Calculated properties

rev-vdW-DF2 gives a single O atom adsorbed on free-standing puckered SnSe monolayer (remark: the same atoms are lower as another defect; an unsure charge correction; its spin or shape changed in this method; such values missed their lab check) a (2-/0) CTL above the VBM of 0.58 eV, a (2-/0) CTL below the CBM of 0.44 eV and a vacuum-referenced (0/-2) charge transition level of -3.96 eV.
rev-vdW-DF2 gives substrate-free 1L 2H-MoS2 with one Si adatom (remark: such values missed their lab check) a (+/2+) CTL above the VBM of 0.12 eV, a (+/2+) CTL below the CBM of 1.61 eV, a vacuum-referenced (+2/+1) charge transition level of -6.04 eV, a (0/+) CTL above the VBM of 0.93 eV, a (0/+) CTL below the CBM of 0.80 eV and a vacuum-referenced (+1/0) charge transition level of -5.23 eV.
HSE06 hybrid DFT predicts that a H-on-P substitution in zinc-blende GaP (#216) has a (0/2+) CTL above the VBM of 0.79 eV and a (0/2+) CTL below the CBM of 1.47 eV.
DD-r2SCAN predicts that Ta in an interstitial position in m-HfO2 (total spin moment of 0 μB in the +5 charge state and 1 μB in the +4 charge state) (remark: the same atoms are lower as another defect; an unsure charge correction) has a (4+/5+) CTL above the VBM of 2.59 eV and a (4+/5+) CTL below the CBM of 3.99 eV.
dielectric-dependent range-separated hybrid r2SCAN gives substitutional defect (CH3)_S in an unsupported 2H-WS2 monolayer (remark: the same atoms are lower as another defect; such values missed their lab check) a (0/+) CTL above the VBM of 1.54 eV, a (0/+) CTL below the CBM of 1.39 eV, a vacuum-referenced (+1/0) charge transition level of -4.89 eV, a (-/0) CTL above the VBM of 2.43 eV, a (-/0) CTL below the CBM of 0.49 eV and a vacuum-referenced (0/-1) charge transition level of -4.00 eV.
HSE06 hybrid DFT predicts that an As-on-O substitution in alpha-quartz SiO2 (total spin moment of 0 μB in the +3 charge state and 1 μB in the +2 charge state) (remark: it has rearranged away from the named sites; an unsure charge correction; a lower state was found) has a (2+/3+) CTL above the VBM of 1.26 eV and a (2+/3+) CTL below the CBM of 6.56 eV.
G₀W₀@r2SCAN + r2SCAN relaxation energies gives Ce on Zn's site in wurtzite ZnO (P63mc) (remark: less sure for a partly filled d or f shell; the host's gap may be too narrow; a doubtful quasiparticle; not converged with the cell's size; not checked against measurements) a (+/2+) CTL above the VBM of 1.81 eV.
dielectric-dependent range-separated hybrid r2SCAN predicts that 1T-SnS2 (monolayer, free-standing), defect: F adatom (remark: the same atoms are lower as another defect; one charge is never the lowest in HSE06 (negative U); such values missed their lab check) has a (0/+) CTL above the VBM of 1.91 eV, a (0/+) CTL below the CBM of 1.67 eV, a vacuum-referenced (+1/0) charge transition level of -6.12 eV, a (-/0) CTL above the VBM of 1.88 eV, a (-/0) CTL below the CBM of 1.70 eV and a vacuum-referenced (0/-1) charge transition level of -6.14 eV.
DD-r2SCAN gives a pair made of a P-on-Si substitution and a vacant C site in 3C-SiC (#216) (most stable configuration of each charge state) (remark: not checked against measurements) a (+/2+) CTL above the VBM of 1.28 eV, a pressure coefficient of ε(+2/+1) − EV of -4 meV/GPa and a pressure coefficient of the (+2/+1) transition level relative to the conduction band, as depth below the CBM of 2 meV/GPa.
r2SCAN+rVV10 with HSE06 band edges predicts that B in an interstitial position in zinc-blende AlSb (remark: a lower state may be missing; the guest may have taken a host atom's site; spin-orbit coupling matters here, and is left out; a charge may not be stable) has a (0/+) CTL above the VBM of 0.83 eV and a (0/+) CTL below the CBM of 0.92 eV.
r2SCAN+rVV10 + spin-orbit coupling gives Bi_Se in free-standing monolayer 2H-WSe2 (remark: such values missed their lab check) a (0/+) CTL above the VBM of -0.25 eV, a (0/+) CTL below the CBM of 1.66 eV, a vacuum-referenced (+1/0) charge transition level of -5.34 eV, a (-/0) CTL above the VBM of 0.53 eV, a (-/0) CTL below the CBM of 0.88 eV and a vacuum-referenced (0/-1) charge transition level of -4.56 eV.
DD-r2SCAN gives interstitial H next to interstitial O in InGaZnO4 (P2/m) (with its cations ordered, in its lowest form at each charge) (remark: the pair may not be bound; not checked against measurements) a (+/2+) CTL above the VBM of 0.94 eV, a pressure coefficient of ε(+2/+1) − EV of -39 meV/GPa and a pressure coefficient of the (+2/+1) transition level relative to the conduction band, as depth below the CBM of 62 meV/GPa.
DD-RSH-CAM predicts that a Ti-on-Ga substitution in β-Ga2O3 (#12) (Wyckoff letter i, multiplicity 4, bonded to 6 O, mean bond length 2.00 Å) (remark: less sure for a partly filled d or f shell; the host's gap may be too wide; this method missed its lab check) has a (0/+) CTL above the VBM of 4.26 eV and a (0/+) CTL below the CBM of 1.49 eV.
HSE06 hybrid DFT gives N on O's site in HfZrO4 (P21) (an ordered alloy, on the 2a site with 2 Zr + 1 Hf + 1 O neighbours at a mean 2.21 Å) (remark: the host's gap may be too narrow; not checked against measurements) a (3+/4+) CTL above the VBM of 0.95 eV, a (3+/4+) CTL below the CBM of 4.79 eV, a (-/0) CTL above the VBM of 2.20 eV and a (-/0) CTL below the CBM of 3.55 eV.
r2SCAN with HSE06 band edges gives a Ru-on-Li substitution in LiNbO3-type LiTaO3 (remark: less sure for a partly filled d or f shell; an unsure finite-size correction; the host's gap is unsure) a (3+/4+) CTL above the VBM of 2.08 eV and a (3+/4+) CTL below the CBM of 3.36 eV.
DD-r2SCAN predicts that a N antisite on the Al site in 2H-AlN (total magnetization (μB): 1 for q = +3, 0 for q = +2, metastable minimum for q = +2) has a (2+/3+) CTL above the VBM of 1.13 eV and a (2+/3+) CTL below the CBM of 5.52 eV.
HSE06 hybrid DFT gives a Zr-on-Al substitution in sapphire (Al2O3) (remark: less sure for a partly filled d or f shell; a charge may not be stable; the host's gap may be too narrow; this method missed its lab check) a (2-/-) CTL above the VBM of 8.00 eV and a (2-/-) CTL below the CBM of 0.11 eV.
G₀W₀@r2SCAN + r2SCAN relaxation energies gives I at a substitutional site in diamond cubic Si (#227) (remark: not converged with the cell's size; not checked against measurements) a (+/2+) CTL above the VBM of 0.53 eV and a (0/+) CTL above the VBM of 1.02 eV.
HSE06 + a hydrogenic model with r2SCAN's band mass gives Ta in an interstitial position in zinc-blende InP (remark: a lower state may be missing; spin-orbit coupling matters here, and is left out; less sure for a partly filled d or f shell; this method missed its lab check) a (0/+) CTL above the VBM of 1.42 eV and a (0/+) CTL below the CBM of 0.00 eV.
DD-RSH-CAM gives a Ru-on-Ba substitution in tetragonal BaTiO3 (remark: the perfect host is probably unstable at 0 K; less sure for a partly filled d or f shell; a charge may not be stable; an unsure finite-size correction; the carriers may be the host's own) a (5+/6+) CTL above the VBM of 0.29 eV and a (5+/6+) CTL below the CBM of 4.07 eV.
dielectric-dependent range-separated hybrid r2SCAN predicts that a vacancy of S beside a vacancy of S in the same plane in free-standing monolayer WSSe (Janus 2H) (remark: such values missed their lab check) has a (-/0) CTL above the VBM of 2.09 eV, a (-/0) CTL below the CBM of 0.68 eV and a vacuum-referenced (0/-1) charge transition level of -4.03 eV.
DD-RSH-CAM gives Zn in an interstitial position in α-GeSe (remark: a lower state may be missing; this method missed its lab check) a (0/2+) CTL above the VBM of 0.69 eV and a (0/2+) CTL below the CBM of 0.60 eV.
r2SCAN+rVV10 gives N on W's site in free-standing monolayer WSi2N4 (remark: such values missed their lab check) a (2-/-) CTL above the VBM of 2.28 eV, a (2-/-) CTL below the CBM of -0.03 eV and a vacuum-referenced (-1/-2) charge transition level of -2.94 eV.
r2SCAN with HSE06 band edges predicts that Ti in an interstitial position in orthorhombic Si2ON2 (#36) (remark: a lower state may be missing; less sure for a partly filled d or f shell; the host's gap may be too narrow) has a (-/+) CTL above the VBM of 4.71 eV and a (-/+) CTL below the CBM of 1.90 eV.